Computed values

orthorhombic HfMoGe (#62) by optB86b-vdW (remark: doubtful: it includes the strain energy of another functional's geometry) => ΔEf -0.54 eV atom⁻¹
Mg4ZnSe5 (R3m), (11-20) surface, 8.3 Å film by DFT-HSE06 => computed energy gap 3.50 eV